DFT results

compound	case	method	widest C–Mn–O angle [deg]
gaseous Mn(OH)(CO)3⁺	sextet, cation of: tricarbonyl(hydroxo)manganese	ωB97X-D3(BJ)	127